When NaGaO2 (sodium metagallate) (I-42d) is calculated with DFT-LDA, the lowest optical phonon at the zone centre (negative if imaginary) is 144.7 cm⁻¹.
We ran DFT-LDA on AuAsCO (P21/m) and found that its lowest optical phonon at the zone centre (negative if imaginary) is 34.38 cm⁻¹.
When KAgPbF6 (P312) is calculated with DFT (r2SCAN), the lowest optical phonon at the zone centre (negative if imaginary) is 18.77 cm⁻¹, the mean electronic relative permittivity is 2.220 and the long-wavelength refractive index (mean over directions) is 1.490.
When B2 NiMn (Pm-3m) (+4.5% uniaxial strain along [111], other dimensions held) is calculated with MEAM (force field), the lowest optical phonon at the zone centre (negative if imaginary) is 265.3 cm⁻¹.
We ran PET-OMAD-S+D3(BJ) (machine-learned potential) on AlS (aluminium monosulfide) (R-3m) and found that its lowest optical phonon at the zone centre (negative if imaginary) is 52.97 cm⁻¹, its mean lattice thermal conductivity at 300 K is 16.65 W/(m K), its lattice thermal conductivity across the c axis at 300 K is 23.55 W/(m K), its lattice thermal conductivity along the c axis at 300 K is 2.851 W/(m K) and its mean lattice thermal conductivity at 300 K with a single isotope of each element is 16.81 W/(m K).
When SrPt3Si2 (P6/mmm) is calculated with SevenNet-0 (machine-learned potential), the lowest optical phonon at the zone centre (negative if imaginary) is 29.18 cm⁻¹.
When Cu2InGaSe2O2 (Fmm2) is calculated with DFT (PBEsol), the lowest optical phonon at the zone centre (negative if imaginary) is -36.79 cm⁻¹.
When NiGe (nickel monogermanide) (P213) is calculated with DFT (r2SCAN), the lowest optical phonon at the zone centre (negative if imaginary) is 81.58 cm⁻¹.
We ran PET-OMat-S (machine-learned potential) on CaAuInGa (C2/m) and found that its lowest optical phonon at the zone centre (negative if imaginary) is 57.06 cm⁻¹.
When Zr3S2Se4 (R3) (uniaxial ε_[0001] = +2%, ε⊥ = 0) is calculated with PET-OMat-S+D3(BJ) (machine-learned potential), the lowest optical phonon at the zone centre (negative if imaginary) is 69.14 cm⁻¹.
We ran MACE-MPA-0+D3(BJ) (machine-learned potential) on AlNbO4 (aluminum orthoniobate) (Cmmm) and found that its lowest optical phonon at the zone centre (negative if imaginary) is 50.28 cm⁻¹.
When NbRuAs (F-43m) is calculated with DFT (PBEsol), the lowest optical phonon at the zone centre (negative if imaginary) is 201.5 cm⁻¹, the mean electronic relative permittivity is 22.28, the long-wavelength refractive index (mean over directions) is 4.720 and the birefringence (extraordinary less ordinary index) is 0.000.
We ran DFT (r2SCAN) on SrLa2Ga3 (P4/mmm) and found that its lowest optical phonon at the zone centre (negative if imaginary) is 52.71 cm⁻¹.
We ran DFT (PBEsol) on HfNbSi2C4 (P3m1) (-0.75% biaxial strain in the (0001) plane) and found that its lowest optical phonon at the zone centre (negative if imaginary) is 40.85 cm⁻¹.
We ran DFT (PBEsol) on Ba3Lu4O9 (R32) (+3.6% shear strain between [11-20] and [1-100]) and found that its lowest optical phonon at the zone centre (negative if imaginary) is 17.14 cm⁻¹, its mean electronic relative permittivity is 4.424 and its long-wavelength refractive index (mean over directions) is 2.103.
When Ca2AuAg (P4/mmm) is calculated with rev-vdW-DF2, the lowest optical phonon at the zone centre (negative if imaginary) is 44.26 cm⁻¹.
We ran PET-OMAD-S (machine-learned potential) on Ba2Ge3Si (P-6m2) and found that its lowest optical phonon at the zone centre (negative if imaginary) is 63.20 cm⁻¹.
When Ta2Nb2CN (P3m1) (-2% (11-20) biaxial strain) is calculated with DFT (PBEsol), the lowest optical phonon at the zone centre (negative if imaginary) is 74.64 cm⁻¹.
When NaIn3P2Te2 (P-4m2) is calculated with DFT (PBEsol), the lowest optical phonon at the zone centre (negative if imaginary) is 20.11 cm⁻¹.
When CsPbInCl6 (P312) ([11-20] axis strained uniaxially by -0.8%) is calculated with MACE-MPA-0 (machine-learned potential), the lowest optical phonon at the zone centre (negative if imaginary) is 27.70 cm⁻¹.
We ran DFT (r2SCAN) on Al2CF2 (P-3m1) and found that its lowest optical phonon at the zone centre (negative if imaginary) is 97.82 cm⁻¹, its mean electronic relative permittivity is 3.363 and its long-wavelength refractive index (mean over directions) is 1.834.
We ran PET-MAD-S 1.6+D3(BJ) (machine-learned potential) on SnS2 (stannic sulfide) (R-3m) (-1.6% (0001) biaxial strain) and found that its lowest optical phonon at the zone centre (negative if imaginary) is 22.00 cm⁻¹.
We ran PET-OMat-S (machine-learned potential) on RbNa2Sc3Se6 (Cm) and found that its lowest optical phonon at the zone centre (negative if imaginary) is 75.16 cm⁻¹.
We ran MACE-MPA-0 (machine-learned potential) on V2Al (I4/mmm) and found that its lowest optical phonon at the zone centre (negative if imaginary) is 241.3 cm⁻¹.